formula; symmetry; case; functional; work function [eV]
B4PAsSb2; R3m; (11-20) surface, 5.2 Å film; DFT-r2SCAN; 5.33